DFT results

short-circuited Mo(110)/Hf₀.₅Zr₀.₅O₂(001)/Mo(110) capacitor with a polar Pca2_1 film, 8 cation planes thick, ordered alloy, bcc Mo strained to fit the film, abrupt single-domain model, polarization counted from cubic fluorite, with Ti in place of all the outermost cations at its top interface, polarized away from the top interface
functional: RPBE on r²SCAN+rVV10 geometries
remark: not checked against measurements
out-of-plane internal field E_int in the film (positive if parallel to the polarization): 1.1 MV/cm

a vacancy of Se beside a vacancy of Se across the layer in free-standing monolayer 2H-WSe2
functional: rev-vdW-DF2
charge state with the lowest formation energy at midgap EF: 0.00 e

gas-phase dissociation MoO2(OEt) → MoO(OEt) + O
functional: CCSD(T)//ωB97X-D3(BJ)
remark: not checked against measurements; some of this molecule's thresholds have a large triples correction
D_0: 6.44 eV

the gas-phase dissociative electron attachment e⁻ + GeH2Cl2 → GeH2Cl + Cl⁻
functional: CCSD(T)//ωB97X-D3(BJ)
remark: not checked against measurements
thermochemical threshold at 0 K: 0.56 eV

bare Cu(111) slab, tetrakis(dimethylamido)hafnium adsorbed on a full inhibitor layer of ethanethiol (bound by EtSH → C2H5S* + ½ H2; 6.1 per nm²), 1.48 nm² cell
functional: optB88-vdW//r²SCAN+rVV10
remark: not checked against measurements
energy change on adsorption of the intact molecule (negative if bound): -0.70 eV

α-quartz silicon dioxide (P3₂21), interstitial Fe (Feᵢ) diffusion, path: the lowest for long-range travel along one line, charge +2
functional: DD-r²SCAN
remark: not checked against measurements
diffusion energy barrier: 0.11 eV
activation volume for migration (positive when the barrier increases with pressure): -0.1 Å3

the aqueous equilibrium [Ru(H2O)6]²⁺ + C2H3O2⁻ ⇌ [Ru(C2H3O2)(H2O)5]⁺ + H2O, ligand, in any protonation state: acetate
functional: ωB97M-V/C-PCM//B3LYP-D4 with no outer waters
remark: the same calculation in ωB97M-V/SMD missed its lab check
common logarithm of the equilibrium binding constant at 25 °C: 13.0

the reaction CH3CH(CH3)CH3* → CH3CH(CH2)CH3* + H* on Al/Co-terminated CoAl(110)
functional: harmonic transition-state theory on r²SCAN+rVV10//rev-vdW-DF2
remark: the same calculation in rev-vdW-DF2 missed its lab check on barriers; the slab's lower magnetic state isn't used
lg(k_fwd/s⁻¹) at 200 °C: 6.5
lg(k_fwd/s⁻¹) at 300 °C: 7.5
lg(k_fwd/s⁻¹) at 400 °C: 8.2
log10 of the reverse rate constant in s⁻¹ at 300 °C, per site at unit coverages: 3.5
reactive sticking coefficient at 300 °C (log10): -3.5

MgZnO₂ (Pmc2₁), substitutional Hf impurity at the Zn site, an ordered alloy
functional: DFT-HSE06
remark: this charge state isn't settled
shortest Hf–O bond length, q = +2: 1.96 Å
Hf displacement from the ideal lattice site, charge state +2: 0.11 Å

gaseous V(SH)3, name: tris(sulfanyl)vanadium
functional: ωB97M-V//ωB97X-D3(BJ)
remark: spin-contaminated
cation relaxation energy (E_relaxed − E_neutral geometry): -0.45 eV

gas-phase dissociation SiH2(vinyl)⁻ → SiH(vinyl)⁻ + H
functional: ωB97M-V//ωB97X-D3(BJ)
remark: not checked against measurements
ΔE_diss(0 K): 3.18 eV

amorphous Si₃N₄ film surface with NH₂ and NH site densities of 4.3 and 4.3 nm⁻², respectively, reaction [C11H19O2]* + Hf(NMe2)4 → NMe2* + [C11H19O2]Hf(NMe2)3 (Hf(NMe2)4 = tetrakis(dimethylamido)hafnium) at a full inhibitor layer of 2,2,6,6-tetramethyl-3,5-heptanedione (enol) (bound by Hthd + NH2* → C11H19O2* + NH3; 1.7 per nm²), 1.16 nm² cell, gas at 10 Pa
functional: transition-state theory on HSE06-D3(BJ)//r²SCAN+rVV10
remark: not checked against measurements; from a constrained structure, not a true saddle; its edge-sharing tetrahedra may be unusually reactive; one patch of a glass that a learned potential made; the slab has a lower form; with estimated vibrations
lg(k/s⁻¹) for the reaction starting from the adsorbed state, 250 °C: -61.4

NiSi₂ (nickel disilicide), (021) slab, fluorite structure, unreconstructed, terrace ending in a whole Si-Ni-Si layer, vicinal to (111), lowest-energy edge termination in PBEsol at midway chemical potentials, whose least coordinated atom is Si with 6 neighbours, with 1 more Si atom per period than the crystal and its terraces would have
functional: r²SCAN+rVV10 on rescaled PBEsol geometries
remark: not checked against measurements
work function Φ: 4.9 eV

rutile TiO2 with 1 Ba for Ti and 2 F for O in 16 formula units, lowest arrangement found, stress-free, space group P1, the ideal rutile cell's axes a ≤ b
functional: DFT (LDA)
remark: not checked against measurements; the rutile cell is partly reconstructed; the rutile cell can't hold a distortion that may lower it
length of lattice vector a: 4.596 Å
lattice parameter b: 4.620 Å
lattice constant c: 2.993 Å
Vf.u.: 31.78 Å3
largest absolute difference between a cell angle and 90°: 0.7 °

hydrogen-terminated silicon (100)-(2×1) with singly capped dimer atoms and 6.8 × 10¹⁴ cm⁻² of chlorine in place of hydrogen, recoil ejection of Cl from the surface, kick along the outward normal to the Cl atom, which has 1 Cl-Si bond to the surface and is outermost, 1.18 nm² cell at 0 K
functional: RPBE on r²SCAN geometries
remark: the same calculation in r2SCAN missed its lab check on differences between elements' cohesive energies
unrelaxed removal energy of neutral Cl (all atoms fixed): 3.78 eV

cubic boron arsenide (F4̄3m), Cu interstitial defect, charge +1, no free-carrier scattering, 1e20 defects/cm³
functional: HSE06 (partly with r²SCAN force constants) + T-matrix and Boltzmann transport
remark: the same calculation in r2SCAN missed its lab check on dopants that give free carriers
lattice thermal conductivity κL at 300 K for a boundary mean free path of 20 nm: 19.1 W m-1 K-1
lattice thermal conductivity κL at 300 K for a boundary mean free path of 100 nm: 49.4 W m-1 K-1
lattice thermal conductivity κL at 300 K for a boundary mean free path of 1000 nm: 92.5 W m-1 K-1

stack of MoSe2, MoSe2 and WSe2 (bottom to top) in AbA BaB CbC stacking, sites lettered from the bottom, anions in capitals, strained to a common lattice
functional: rev-vdW-DF2
remark: not checked against measurements
lattice parameter: 3.296 Å
layer-layer binding energy per vdW interface: 22.78 meV Å⁻²
electrostatic potential step Δφ across the slab (vacuum above minus below): 94.7 mV
out-of-plane 2D polarization (positive upward): 0.838 pC/m

isolated Sr⁰–Tc⁰ atom pair, lowest electronic state found, spin-unrestricted
functional: scalar-relativistic r²SCAN
net number of unpaired electrons at 1.4 Å: 1
net number of unpaired electrons at 1.5 Å: 1
net number of unpaired electrons at 1.6 Å: 1
net number of unpaired electrons at 1.8 Å: 1
net number of unpaired electrons at 2 Å: 3

the gas-phase dissociation B(CH2SiMe3)Cl2 → B(CH2SiMe3)Cl + Cl
functional: r²SCAN-D4//ωB97X-D3(BJ)
remark: not checked against measurements
D_0: 5.08 eV

the gas-phase addition Ta((CH3)3CN)(N(CH3)2)3 + BH3 → TaH(BH2NC(CH3)3)(N(CH3)2)3
functional: ωB97X-D3(BJ)
B···H distance for the cleaved bond in the product: 3.21 Å
Mayer's bond order for the ruptured boron-hydrogen bond in the reaction product: 0.00
new Ta–H bond length in the product: 1.77 Å
product Mayer bond order for the newly created Ta–H bond: 0.99
new B–N bond length in the product: 1.37 Å
product Mayer bond order for the newly created B–N bond: 1.39

the gas-phase dissociation Pd(allyl)F → PdF + allyl
functional: PBE0-D3(BJ)//ωB97X-D3(BJ)
remark: not checked against measurements
D_0: 2.71 eV

[HfF₂(OH)₂(H₂O)₂](aq) + HF(aq) = [HfF₃(OH)(H₂O)₂](aq) + H₂O
functional: LC-ωPBE-D3(BJ)/SMD//B3LYP-D4 with no outer waters
remark: not checked against measurements, and ωB97M-V/SMD's mean absolute error on binding constants is 8.1 log units
base-10 logarithm of the equilibrium constant at 25 °C: 10.6

the gas-phase dissociative electron attachment e⁻ + ReCl3 → ReCl2 + Cl⁻
functional: PBE0-D3(BJ)//ωB97X-D3(BJ)
remark: not checked against measurements
thermochemical threshold at 0 K: -0.19 eV

Zr5AlSn3 (P63/mcm), r2SCAN structure
functional: DFT-HSE06
ρ₀λ product along a (constant mean free path approximation): 36.8 ×10⁻¹⁶ Ω m²
c-axis ρ₀λ figure of merit in the constant-mean-free-path approximation: 12.5 ×10⁻¹⁶ Ω m²
product of bulk resistivity and electron mean free path ρ0λ (constant λ, conductivity averaged over directions): 22.3 ×10⁻¹⁶ Ω m²